Computed values

HSE06 gives C$_{14}$H$_{9}$N$_{2}$Cl (P2$_{1}$) a calculated bandgap energy of 3.30 eV.
HSE06+D3 predicts that POBr2F (P21/c) has a calculated bandgap energy of 5.54 eV.
r²SCAN predicts that Ti$_{4}$ScN$_{5}$ (R$\bar{3}$m) has a calculated bandgap energy of 0.00 eV.
DD-r²SCANH with spin-orbit coupling gives ilmenite-type ZnGeO3 (R-3) a calculated bandgap energy of 5.61 eV.
r²SCAN predicts that Zr3S (Cmcm) has a calculated bandgap energy of 0.00 eV.
r²SCANh gives V$_{3}$ZnO$_{7}$ (Pnma) a calculated bandgap energy of 2.59 eV.
r²SCAN+rVV10 predicts that CuNiSr$_{2}$ (P6$_{3}$/mmc) has a calculated bandgap energy of 0.00 eV.
r²SCAN predicts that Hf2Ni (I4/mcm) has a calculated bandgap energy of 0.00 eV. In experiments on it, the band gap is 0 eV (C16, a metal, no gap).
r²SCAN predicts that Sn$_{3}$Pd$_{12}$Fe (P4/mmm) has a calculated bandgap energy of 0.00 eV.
GW (G₀W₀@r²SCAN) predicts that cassiterite (SnO$_{2}$) has a calculated bandgap energy of 3.42 eV. When it is measured, the band gap is 3.6 eV (tetragonal).
HSE06 gives Ca$_{2}$O$_{2}$F$_{2}$ (P$\bar{3}$m1) a calculated bandgap energy of 5.56 eV.
HSE06 gives Ga$_{2}$AgTe$_{3}$I (Cm) a calculated bandgap energy of 1.32 eV.
HSE06 predicts that V8O (P42/mnm) has a calculated bandgap energy of 0.00 eV.
HSE06 gives InSbS$_{3}$ (P2$_{1}$/m) a calculated bandgap energy of 1.39 eV.
r²SCAN0 gives Ga$_{2}$Sr$_{3}$O$_{6}$ (P2$_{1}$/c) a calculated bandgap energy of 5.42 eV.
HSE06 gives Sr2(O2)F2 (C2/m) a calculated bandgap energy of 5.83 eV.
HSE06 gives CdLiCl$_{3}$ (P2$_{1}$/m) a calculated bandgap energy of 5.23 eV.
HSE06 predicts that Mn$_{3}$GeO$_{6}$ (R3) has a calculated bandgap energy of 2.67 eV.
HSE06 gives WFeO$_{4}$ (P$\bar{1}$) a calculated bandgap energy of 2.53 eV.
HSE06 gives ScCl3 (C2/m) a calculated bandgap energy of 5.05 eV.
HSE06 predicts that SnCdCu$_{2}$Te$_{2}$S$_{2}$ (C2) has a calculated bandgap energy of 0.89 eV.
r²SCAN+U predicts that CrMgF$_{6}$ (R$\bar{3}$) has a calculated bandgap energy of 1.04 eV.
HSE06 gives BaLi$_{2}$SiTe$_{4}$ (I$\bar{4}$2m) a calculated bandgap energy of 1.36 eV.
HSE06 gives MgAg$_{2}$SiSe$_{2}$S$_{2}$ (C2) a calculated bandgap energy of 2.20 eV.